Simulation summary

Compound; Symmetry; System; Method; Remark; Result
PbSnS2; P4/mmm; -; LDA; doubtful: the cell and its end members may not have kept one structure; energy of mixing from PbS and SnS in the Fm-3m structure 4.278 meV/atom
SrF2; Pnma; (001)-oriented surface, 7.4 Å slab; PBE0@PBE; -; calculated band gap 9.04 eV
GeS2; -; neutral missing Ge atom (v_Ge) in a sheet, periodic cell with 36 atoms; HSE; -; "calculated gap between filled and empty levels 1.719 eV; net spin moment of the cell 4 μB; largest spin moment on one atom 0.423 μB"
TlLi3Te3; Pm-3m; -; GGA-PBE; doubtful; density of states within about 0.4 eV of the Fermi level 0.373 states/eV per atom
Zn17La2; R-3m; Zr on the La site (Zr_La), substituted fraction x = 1/4; GGA-PBEsol; -; density of states within about 0.4 eV of the Fermi level 0.251 states/eV per atom
zinc-blende FeN; -; (110)-oriented surface, 9.0 Å slab; WC; -; work function 4.99 eV
Sn5S7Se3; Cm; sheet, 1 layer; vdW-DF-cx; -; ionization energy 6.22 eV
ordered W0.5Mo0.5Te2; P-6m2; -; optB88-vdW; -; "shear modulus (Hill average) 25.08 GPa; Young's modulus (Hill average) 61.47 GPa; elastic constant C11 119.8 GPa; elastic constant C12 32.41 GPa"
rock-salt NaF; -; O on the F site (O_F), substituted fraction x = 1/16; GGA-PBEsol; doubtful; largest spin moment on one atom 0.708 μB
AgLiF2; Pmn2_1; (110)-oriented surface, 8.5 Å slab; GGA-PBEsol; -; calculated band gap 1.70 eV
Y3BiCl12; Im-3m; -; r²SCAN; doubtful: the cell and its end members may not have kept one structure; energy of mixing from BiCl3 and YCl3 in the Pm-3m structure 9.404 meV/atom
Ni3S2; -; (10-11) film, about 12 Å thick, with Al for the outermost Ni; GGA-PBE; -; density of states within about 0.2 eV of the Fermi level 0.543 states/eV per atom